DD-r2SCANH with spin-orbit coupling predicts that half-Heusler ZrPtSn has an excess of the least direct gap over the band gap by DD-r2SCANH of 0.97 eV. DD-r2SCANH with spin-orbit coupling predicts that monoclinic HgZn2Te3 (Cc) has an excess of the least direct gap over the band gap by DD-r2SCANH of 0.00 eV.